crystal, case, functional, remark, segregation energy from its most stable site in bulk Mo (negative if bound) [eV]
F diffusion along the Σ13 (431)[1̄11] symmetric tilt grain boundary in bcc Mo, -, DFT (PBEsol), the same calculation in r2SCAN missed its lab check, -2.28
Cl diffusion along the coincidence-site-lattice interface between Mo(110) and Ta-terminated WC-structured TaN(0001), "15:14 coincidence cell, rotation angle 0.4°, TaN strained by 1.4% and -0.7%", r2SCAN meta-GGA, this method missed its lab check; an idealized interface, -0.66
C diffusion along the Mo(110)/Ti-terminated TiN(111) coincidence interface, "14:13 coincidence cell, rotation angle 0.8°, TiN strained by 0.2% and -2.7%", DFT (PBEsol), the same calculation in r2SCAN missed its lab check; an idealized interface, -2.19
B diffusion along the Mo(110)/β-Si₃N₄(0001) coincidence interface, "15:2 coincidence cell, rotation angle 19.5°, Si₃N₄ strained by 3.6% and 1.5%", r2SCAN meta-GGA, this method missed its lab check; an idealized interface; some host atoms leave their sites in the lowest form, -2.16